crystal, space group, theory, result
Sc4CuC2Bi, #187, r²SCAN, principal component of the electric field gradient at the bismuth site -82.6 ×10²¹ V/m²; Bi quadrupolar asymmetry parameter ηQ 0.00; Bi quadrupolar coupling constant CQ (absolute value) 843 MHz; highest-frequency Bi NQR line 140 MHz
TlCuZrSeS2, Cmcm, r²SCAN, splitting of the top two valence bands 0.33 eV
Ca4Li3CsBr12, #204, r2SCAN+rVV10, formation energy relative to the convex hull 36 meV/atom; cohesive energy (E_coh) 3.70 eV/atom; calculated density 3.53 g/cm³
As8Te9, #166, r2SCAN+rVV10, ρλ along the worst axis 998 ×10⁻¹⁶ Ω m²